We ran HSE12s+SOC on a (100) thin film of TiGeO₄ (slab thickness of about 9 Å, indexed in the ordered cell, Ti atoms nearest the surface replaced with Hf) and found that its calculated smallest direct gap is 4.629 eV.